Calculations on Fe6GeTe4Se4 (No. 21) (double counting: fixed, bands: r2scan, kelvin: 600) with r2SCAN+DMFT at 600 K with a fixed double counting yield a sensitivity of the electrical resistivity to a factor-of-ten decrease in the assumed scattering rate of 59 %. Calculations on HfMnB4 (No. 65) with r2SCAN+DMFT at 600 K with a fixed double counting yield a sensitivity of the electrical resistivity to a factor-of-ten decrease in the assumed scattering rate of 82 %. With r2SCAN+DMFT at 600 K with a fixed double counting, we obtain for ThMn3CoP12 (No. 148) (double counting: fixed, bands: r2scan, kelvin: 600) a sensitivity of the electrical resistivity to a factor-of-ten decrease in the assumed scattering rate of 36 % and a κe(600 K) from paramagnetic DMFT of 4.3 W/(m K). Calculations on Ti3Mn3GaGe2 (No. 189) (double counting: fixed, bands: r2scan, kelvin: 600) with r2SCAN+DMFT at 600 K with a fixed double counting yield a sensitivity of the electrical resistivity to a factor-of-ten decrease in the assumed scattering rate of 8 %, a S²σ (paramagnetic, DMFT, T = 600 K) of 0.0 μW/(cm K²) and a κe(600 K) from paramagnetic DMFT of 7.3 W/(m K). Calculations on 6H-BaRuO3 (No. 194) with r2SCAN+DMFT at 600 K yield a sensitivity of the electrical resistivity to a factor-of-ten decrease in the assumed scattering rate of 20 % and a κe(600 K) from paramagnetic DMFT of 4.1 W/(m K). Calculations on Co5Pt2 (No. 12) with r2SCAN+DMFT at 600 K with a fixed double counting yield a sensitivity of the electrical resistivity to a factor-of-ten decrease in the assumed scattering rate of 36 % and a κe(600 K) from paramagnetic DMFT of 46.0 W/(m K). With r2SCAN+DMFT at 600 K with U = 6.1 eV, we obtain for VO2 (No. 102) (u: 6.1, double counting: following, bands: r2scan, kelvin: 600) a sensitivity of the electrical resistivity to a factor-of-ten decrease in the assumed scattering rate of 49 %. Calculations on TaFe2Ru9Ga2Al4 (No. 12) (double counting: fixed, bands: pbesol, kelvin: 600) with PBEsol+DMFT at 600 K with a fixed double counting yield a sensitivity of the electrical resistivity to a factor-of-ten decrease in the assumed scattering rate of 46 %. With r2SCAN+DMFT at 600 K with a fixed double counting, we obtain for Mn4Al3Si5 (No. 99) (double counting: fixed, bands: r2scan, kelvin: 600) a sensitivity of the electrical resistivity to a factor-of-ten decrease in the assumed scattering rate of 48 %. With r2SCAN+DMFT at 600 K with a fixed double counting, we obtain for MnCoGa2 (No. 62) (double counting: fixed, bands: r2scan, kelvin: 600) a sensitivity of the electrical resistivity to a factor-of-ten decrease in the assumed scattering rate of 1 %, a S²σ (paramagnetic, DMFT, T = 600 K) of 0.1 μW/(cm K²) and a κe(600 K) from paramagnetic DMFT of 7.8 W/(m K). With r2SCAN+DMFT at 600 K with a fixed double counting, we obtain for Mn2FeAl (Imm2) a sensitivity of the electrical resistivity to a factor-of-ten decrease in the assumed scattering rate of 2 %, a S²σ (paramagnetic, DMFT, T = 600 K) of 0.0 μW/(cm K²) and a κe(600 K) from paramagnetic DMFT of 9.5 W/(m K). Calculations on Mo2MnB2 (No. 127) (double counting: fixed, bands: r2scan, kelvin: 600) with r2SCAN+DMFT at 600 K with a fixed double counting yield a sensitivity of the electrical resistivity to a factor-of-ten decrease in the assumed scattering rate of 23 %, a S²σ (paramagnetic, DMFT, T = 600 K) of 0.2 μW/(cm K²) and a κe(600 K) from paramagnetic DMFT of 16.8 W/(m K). With r2SCAN+DMFT at 600 K with a fixed double counting, we obtain for CrMnSi4 (No. 180) (double counting: fixed, bands: r2scan, kelvin: 600) a sensitivity of the electrical resistivity to a factor-of-ten decrease in the assumed scattering rate of 56 %. With r2SCAN+DMFT at 600 K with a fixed double counting, we obtain for MnFe3 (Fm-3m) (double counting: fixed, bands: r2scan, kelvin: 600) a sensitivity of the electrical resistivity to a factor-of-ten decrease in the assumed scattering rate of 7 %, a S²σ (paramagnetic, DMFT, T = 600 K) of 0.0 μW/(cm K²) and a κe(600 K) from paramagnetic DMFT of 16.6 W/(m K). With r2SCAN+DMFT at 600 K with a fixed double counting, we obtain for Rh2VO6 (No. 136) (double counting: fixed, bands: r2scan, kelvin: 600) a sensitivity of the electrical resistivity to a factor-of-ten decrease in the assumed scattering rate of 66 %. With r2SCAN+DMFT at 600 K with a fixed double counting, we obtain for MgCo6GaGe5 (P-6m2) (double counting: fixed, bands: r2scan, kelvin: 600) a sensitivity of the electrical resistivity to a factor-of-ten decrease in the assumed scattering rate of 79 %. Calculations on V2Co3Sn2 (P-4m2) with r2SCAN+DMFT at 600 K with a fixed double counting yield a sensitivity of the electrical resistivity to a factor-of-ten decrease in the assumed scattering rate of 47 %. Calculations on CoPt2 (No. 63) (double counting: fixed, bands: r2scan, kelvin: 600) with r2SCAN+DMFT at 600 K with a fixed double counting yield a sensitivity of the electrical resistivity to a factor-of-ten decrease in the assumed scattering rate of 22 % and a κe(600 K) from paramagnetic DMFT of 34.0 W/(m K). Calculations on L11 CoPt (R-3m) (double counting: fixed, bands: r2scan, kelvin: 600) with r2SCAN+DMFT at 600 K with a fixed double counting yield a sensitivity of the electrical resistivity to a factor-of-ten decrease in the assumed scattering rate of 35 % and a κe(600 K) from paramagnetic DMFT of 49.3 W/(m K). With r2SCAN+DMFT at 600 K with a fixed double counting, we obtain for Mg2MnPd3Te3 (No. 44) (double counting: fixed, bands: r2scan, kelvin: 600) a sensitivity of the electrical resistivity to a factor-of-ten decrease in the assumed scattering rate of 76 %. With r2SCAN+DMFT at 600 K with a fixed double counting, we obtain for TmCr6GaGe5 (No. 6) (double counting: fixed, bands: r2scan, kelvin: 600) a sensitivity of the electrical resistivity to a factor-of-ten decrease in the assumed scattering rate of 58 %. With r2SCAN+DMFT at 600 K with a fixed double counting, we obtain for Co4Pt (No. 87) (double counting: fixed, bands: r2scan, kelvin: 600) a sensitivity of the electrical resistivity to a factor-of-ten decrease in the assumed scattering rate of 39 % and a κe(600 K) from paramagnetic DMFT of 47.1 W/(m K). Calculations on MgCrCo2P2 (No. 11) (double counting: fixed, bands: r2scan, kelvin: 600) with r2SCAN+DMFT at 600 K with a fixed double counting yield a sensitivity of the electrical resistivity to a factor-of-ten decrease in the assumed scattering rate of 6 % and a κe(600 K) from paramagnetic DMFT of 6.0 W/(m K). With r2SCAN+DMFT at 600 K with a fixed double counting, we obtain for Mn4FeS5 (No. 129) (double counting: fixed, bands: r2scan, kelvin: 600) a sensitivity of the electrical resistivity to a factor-of-ten decrease in the assumed scattering rate of 19 %, a S²σ (paramagnetic, DMFT, T = 600 K) of 4.1 μW/(cm K²) and a κe(600 K) from paramagnetic DMFT of 2.3 W/(m K). Calculations on Ti4V4Fe15Si9 (No. 216) (double counting: fixed, bands: pbesol, kelvin: 600) with PBEsol+DMFT at 600 K with a fixed double counting yield a sensitivity of the electrical resistivity to a factor-of-ten decrease in the assumed scattering rate of 39 % and a κe(600 K) from paramagnetic DMFT of 5.2 W/(m K). With r2SCAN+DMFT at 600 K with a fixed double counting, we obtain for Co7Ni (No. 187) (double counting: fixed, bands: r2scan, kelvin: 600) a sensitivity of the electrical resistivity to a factor-of-ten decrease in the assumed scattering rate of 34 % and a κe(600 K) from paramagnetic DMFT of 40.2 W/(m K). With r2SCAN+DMFT at 600 K with a fixed double counting, we obtain for Co2Pt (No. 71) (double counting: fixed, bands: r2scan, kelvin: 600) a sensitivity of the electrical resistivity to a factor-of-ten decrease in the assumed scattering rate of 35 % and a κe(600 K) from paramagnetic DMFT of 44.3 W/(m K). With r2SCAN+DMFT at 600 K with a fixed double counting, we obtain for Mn2FeH5 (No. 129) (double counting: fixed, bands: r2scan, kelvin: 600) a sensitivity of the electrical resistivity to a factor-of-ten decrease in the assumed scattering rate of 1 %, a S²σ (paramagnetic, DMFT, T = 600 K) of 1.3 μW/(cm K²) and a κe(600 K) from paramagnetic DMFT of 3.0 W/(m K). With r2SCAN+DMFT at 600 K with a fixed double counting, we obtain for Mn2Fe2AsS (Cmcm) (double counting: fixed, bands: r2scan, kelvin: 600) a sensitivity of the electrical resistivity to a factor-of-ten decrease in the assumed scattering rate of 1 %, a S²σ (paramagnetic, DMFT, T = 600 K) of 0.8 μW/(cm K²) and a κe(600 K) from paramagnetic DMFT of 5.9 W/(m K). With r2SCAN+DMFT at 600 K with a fixed double counting, we obtain for Li3Mn3Sn2 (No. 12) (double counting: fixed, bands: r2scan, kelvin: 600) a sensitivity of the electrical resistivity to a factor-of-ten decrease in the assumed scattering rate of 1 %, a S²σ (paramagnetic, DMFT, T = 600 K) of 0.0 μW/(cm K²) and a κe(600 K) from paramagnetic DMFT of 5.1 W/(m K). With r2SCAN+DMFT at 600 K, we obtain for La2Rh2O7 (No. 227) (double counting: following, bands: r2scan, kelvin: 600) a sensitivity of the electrical resistivity to a factor-of-ten decrease in the assumed scattering rate of 35 % and a κe(600 K) from paramagnetic DMFT of 2.6 W/(m K). Calculations on KBa2CrNbReO9 (P63mc) with r2SCAN+DMFT at 600 K yield a sensitivity of the electrical resistivity to a factor-of-ten decrease in the assumed scattering rate of 55 %.